amorphous InGaZnO4 of low density (4.75 g/cm³), In atom (with a share of the trapped electrons; neighbours O at 2.02, 2.20 and 2.24 Å; nearest metal In at 2.77 Å; 2.14 Å from the defect) at an O vacancy holding one H (charge -1; as H on metal; the missing O was bonded to 2 In and 1 Zn; nearest metals In at 2.1 Å, In at 2.1 Å, Zn at 2.2 Å, Zn at 2.7 Å and Zn at 3.6 Å) by DFT (r2SCAN) (remark: such values missed their lab check, which had only other elements; a learned potential made the glass; metals trap two of the electrons, and in HSE06 such forms are almost never as stable as charge +1) => C_Q(¹¹⁵In) -417 MHz, EFG tensor asymmetry 0.68
amorphous In-Ga-Zn oxide (In:Ga:Zn = 3:1:2), In atom (bonded to 5 O at 2.07 to 2.16 Å), defect-free, quenched sample 3 by HSE06 on r2SCAN geometries (remark: such values missed their lab check, which had only other elements; a learned potential made the glass) => C_Q(¹¹⁵In) 175 MHz
amorphous In-Ga-Zn-O (In:Ga:Zn = 3:1:1), In atom (bonded to 5 O and 1 H; to 6 O without the defect; 1.92 Å from the defect) at an O vacancy holding two H (charge 0; as two H on metals; the missing O was bonded to 3 In and 1 Ga; nearest metals Ga at 1.8 Å, In at 2.3 Å, In at 2.7 Å, In at 2.7 Å and In at 3.4 Å) by DFT (r2SCAN) (remark: such values missed their lab check, which had only other elements; a learned potential made the glass) => C_Q(¹¹⁵In) 175 MHz, EFG tensor asymmetry 0.33
a-In2O3, In atom (bonded to 5 O; 3.90 Å from the defect) at an O vacancy holding two H (charge +2; as one H on metal and a hydroxyl; the missing O was bonded to 4 In; nearest metals In at 2.0 Å, In at 2.3 Å, In at 2.4 Å, In at 3.0 Å and In at 3.7 Å) by DFT (r2SCAN) (remark: such values missed their lab check, which had only other elements; a learned potential made the glass; the sign means little, as η is near 1) => C_Q(¹¹⁵In) -133 MHz, EFG tensor asymmetry 0.96
amorphous ternary oxide containing indium and zinc in a mole ratio of 5 to 1, In atom (bonded to 5 O; to 6 O without the defect; 2.22 Å from the defect) at an O vacancy (charge +2; the missing O was bonded to 2 In and 1 Zn; nearest metals In at 1.9 Å, Zn at 2.0 Å, In at 2.2 Å, In at 3.0 Å and In at 3.2 Å) by LAK on r2SCAN geometries (remark: such values missed their lab check, which had only other elements; a learned potential made the glass; the structure isn't a minimum in HSE06) => C_Q(¹¹⁵In) -304 MHz
amorphous ternary oxide containing indium and gallium in a mole ratio of 3 to 1, In atom (bonded to 6 O; 3.60 Å from the defect) at interstitial H (charge +1; as a hydroxyl; nearest metals Ga at 2.5 Å, In at 2.7 Å, Ga at 2.9 Å, Ga at 3.2 Å and In at 3.2 Å) by DFT (r2SCAN) (remark: such values missed their lab check, which had only other elements; a learned potential made the glass) => C_Q(¹¹⁵In) -167 MHz, EFG tensor asymmetry 0.50
amorphous In-Zn oxide (In:Zn = 1:3), In atom (with a share of the trapped electrons; neighbours O at 2.09, 2.22, 2.28 and 2.34 Å; nearest metal In at 2.88 Å; 2.95 Å from the defect) at interstitial H (charge -1; as a hydroxyl; nearest metals Zn at 2.3 Å, Zn at 2.3 Å, Zn at 2.4 Å, Zn at 2.5 Å and Zn at 2.7 Å) by HSE06 on r2SCAN geometries (remark: such values missed their lab check, which had only other elements; a learned potential made the glass; it may ionize in a larger cell; metals trap two of the electrons, and in HSE06 such forms are almost never as stable as charge +1; includes a lasting rearrangement of the glass) => C_Q(¹¹⁵In) -326 MHz, EFG tensor asymmetry 0.50
amorphous In-Ga-Zn-O (In:Ga:Zn = 2:1:2), In atom (bonded to 4 O; 3.49 Å from the defect) at an O vacancy (charge 0; the missing O was bonded to 1 In, 1 Ga and 1 Zn; nearest metals Ga at 1.6 Å, Zn at 1.6 Å, In at 2.0 Å, In at 3.5 Å and Ga at 3.6 Å) by HSE06 on r2SCAN geometries (remark: such values missed their lab check, which had only other elements; a learned potential made the glass) => C_Q(¹¹⁵In) 340 MHz
amorphous In-Ga-Zn-O (In:Ga:Zn = 1:1:4), In atom (bonded to 5 O; 3.40 Å from the defect) at interstitial H (charge -1; as H on metal; nearest metals Ga at 1.6 Å, In at 2.2 Å, Zn at 2.5 Å, In at 3.4 Å and Ga at 3.5 Å) by DFT (r2SCAN) (remark: such values missed their lab check, which had only other elements; a learned potential made the glass; usually not the lowest form at this charge; includes a lasting rearrangement of the glass) => C_Q(¹¹⁵In) 227 MHz, EFG tensor asymmetry 0.20
amorphous In-Ga-Zn oxide (In:Ga:Zn = 5:1:3), In atom (bonded to 5 O; 3.92 Å from the defect) at an O vacancy (charge 0; the missing O was bonded to 3 In and 1 Zn; nearest metals In at 1.7 Å, In at 1.8 Å, In at 2.7 Å, Zn at 2.7 Å and In at 3.6 Å) by HSE06 on r2SCAN geometries (remark: such values missed their lab check, which had only other elements; a learned potential made the glass) => C_Q(¹¹⁵In) -127 MHz
amorphous In-Ga oxide (In:Ga = 1:2), In atom (bonded to 5 O; 3.56 Å from the defect) at an O vacancy holding two H (charge 0; as two H on metals; the missing O was bonded to 4 Ga; nearest metals Ga at 1.6 Å, Ga at 2.1 Å, Ga at 2.3 Å, Ga at 2.3 Å and Ga at 3.2 Å) by DFT (r2SCAN) (remark: such values missed their lab check, which had only other elements; a learned potential made the glass) => C_Q(¹¹⁵In) -265 MHz, EFG tensor asymmetry 0.52
amorphous In-Ga-Zn oxide (In:Ga:Zn = 4:2:3), In atom (neighbours O at 2.01, 2.08, 2.23 and 2.31 Å; H at 1.84 Å; nearest metal Ga at 3.10 Å; 1.84 Å from the defect) at an O vacancy holding two H (charge +2; as one H on metal and a hydroxyl; the missing O was bonded to 3 In; nearest metals In at 2.0 Å, In at 2.2 Å, In at 2.2 Å, Ga at 3.0 Å and Zn at 3.1 Å) by LAK on r2SCAN geometries (remark: such values missed their lab check, which had only other elements; a learned potential made the glass) => C_Q(¹¹⁵In) 301 MHz, EFG tensor asymmetry 0.88
amorphous ternary oxide containing indium and gallium in a mole ratio of 1 to 1, In atom (bonded to 6 O; 3.60 Å from the defect) at an O vacancy (charge 0; the missing O was bonded to 1 In and 2 Ga; nearest metals Ga at 1.6 Å, In at 1.6 Å, Ga at 2.7 Å, Ga at 3.0 Å and In at 3.2 Å) by DFT (r2SCAN) (remark: such values missed their lab check, which had only other elements; a learned potential made the glass) => C_Q(¹¹⁵In) -261 MHz, EFG tensor asymmetry 0.41
amorphous In-Ga-Zn-O (In:Ga:Zn = 10:1:1), In atom (bonded to 6 O at 2.08 to 2.35 Å), quenched, defect-free, sample ID 4 by LAK on r2SCAN geometries (remark: such values missed their lab check, which had only other elements; a learned potential made the glass) => C_Q(¹¹⁵In) -223 MHz
amorphous In-Ga-Zn-O (In:Ga:Zn = 4:1:1), In atom (bonded to 5 O; to 6 O without the defect; 2.56 Å from the defect) at an O vacancy holding one H (charge +1; as H on metal; the missing O was bonded to 2 In, 1 Ga and 1 Zn; nearest metals Ga at 2.0 Å, Zn at 2.2 Å, In at 2.4 Å, In at 2.6 Å and In at 2.8 Å) by HSE06 on r2SCAN geometries (remark: such values missed their lab check, which had only other elements; a learned potential made the glass) => C_Q(¹¹⁵In) 196 MHz
amorphous In-Zn oxide (In:Zn = 2:1), In atom (with a share of the trapped electrons; neighbours O at 2.10, 2.17, 2.20, 2.22 and 2.28 Å; nearest metal In at 2.94 Å; 3.91 Å from the defect) at interstitial H (charge -1; as a hydroxyl; nearest metals In at 2.6 Å, Zn at 2.7 Å, In at 2.7 Å, In at 2.7 Å and Zn at 2.8 Å) by HSE06 on r2SCAN geometries (remark: such values missed their lab check, which had only other elements; a learned potential made the glass; it may ionize in a larger cell; metals trap two of the electrons, and in HSE06 such forms are almost never as stable as charge +1; the sign means little, as η is near 1) => C_Q(¹¹⁵In) -158 MHz, EFG tensor asymmetry 0.98
amorphous ternary oxide containing indium and zinc in a mole ratio of 1 to 1, In atom (bonded to 6 O; 2.76 Å from the defect) at interstitial H (charge -1; as H on metal; nearest metals Zn at 1.7 Å, In at 1.8 Å, Zn at 2.5 Å, In at 2.8 Å and Zn at 3.3 Å) by DFT (r2SCAN) (remark: such values missed their lab check, which had only other elements; a learned potential made the glass; usually not the lowest form at this charge) => C_Q(¹¹⁵In) 160 MHz, EFG tensor asymmetry 0.55
amorphous In-Ga-Zn-O (In:Ga:Zn = 2:2:1), In atom (bonded to 6 O at 2.04 to 2.62 Å), quenched, defect-free, sample ID 6 by HSE06 on r2SCAN geometries (remark: such values missed their lab check, which had only other elements; a learned potential made the glass) => C_Q(¹¹⁵In) 262 MHz
amorphous In-Ga oxide (In:Ga = 2:1), In atom (neighbours O at 2.10, 2.21, 2.22, 2.22 and 2.33 Å; H at 1.88 Å; nearest metal Ga at 3.04 Å; 1.88 Å from the defect) at an O vacancy holding two H (charge 0; as two H on metals; the missing O was bonded to 3 In and 1 Ga; nearest metals Ga at 1.9 Å, In at 2.2 Å, In at 2.3 Å, In at 2.5 Å and In at 3.4 Å) by HSE06 on r2SCAN geometries (remark: such values missed their lab check, which had only other elements; a learned potential made the glass) => C_Q(¹¹⁵In) -120 MHz, EFG tensor asymmetry 0.62
amorphous In-Ga-Zn oxide (In:Ga:Zn = 2:1:3), In atom (with a share of the trapped electrons; neighbours O at 2.14, 2.21 and 2.30 Å; nearest metal Zn at 2.83 Å; 2.73 Å from the defect) at interstitial H (charge -1; as a hydroxyl; nearest metals Zn at 2.5 Å, Zn at 2.5 Å, Zn at 2.6 Å, In at 2.7 Å and In at 2.7 Å) by LAK on r2SCAN geometries (remark: such values missed their lab check, which had only other elements; a learned potential made the glass; metals trap two of the electrons, and in HSE06 such forms are almost never as stable as charge +1; includes a lasting rearrangement of the glass) => C_Q(¹¹⁵In) -388 MHz, EFG tensor asymmetry 0.20
amorphous ternary oxide containing indium and zinc in a mole ratio of 1 to 2, In atom (bonded to 6 O; 3.63 Å from the defect) at interstitial H (charge -1; as a hydroxyl; nearest metals Zn at 2.4 Å, Zn at 2.5 Å, In at 2.6 Å, In at 2.6 Å and In at 2.8 Å) by DFT (r2SCAN) (remark: such values missed their lab check, which had only other elements; a learned potential made the glass; it may ionize in a larger cell; metals trap two of the electrons, and in HSE06 such forms are almost never as stable as charge +1; includes a lasting rearrangement of the glass) => C_Q(¹¹⁵In) -144 MHz, EFG tensor asymmetry 0.30
amorphous In-Ga-Zn-O (In:Ga:Zn = 3:2:1), In atom (bonded to 6 O; 3.59 Å from the defect) at an O vacancy holding one H (charge +1; as H on metal; the missing O was bonded to 2 In and 2 Ga; nearest metals In at 2.0 Å, Ga at 2.3 Å, In at 2.3 Å, Ga at 2.4 Å and In at 2.9 Å) by HSE06 on r2SCAN geometries (remark: such values missed their lab check, which had only other elements; a learned potential made the glass) => C_Q(¹¹⁵In) 263 MHz
amorphous In-Ga-Zn oxide (In:Ga:Zn = 2:3:1), In atom (bonded to 5 O at 2.04 to 2.33 Å), defect-free, quenched sample 2 by LAK on r2SCAN geometries (remark: such values missed their lab check, which had only other elements; a learned potential made the glass) => C_Q(¹¹⁵In) -215 MHz
amorphous In-Ga-Zn-O (In:Ga:Zn = 1:1:2), In atom (bonded to 5 O; to 6 O without the defect; 3.61 Å from the defect) at interstitial H (charge -1; as a hydroxyl; nearest metals Ga at 2.5 Å, In at 2.7 Å, Ga at 2.8 Å, In at 3.0 Å and Zn at 3.1 Å) by LAK on r2SCAN geometries (remark: such values missed their lab check, which had only other elements; a learned potential made the glass; the structure isn't a minimum in HSE06; metals trap two of the electrons, and in HSE06 such forms are almost never as stable as charge +1; includes a lasting rearrangement of the glass) => C_Q(¹¹⁵In) 263 MHz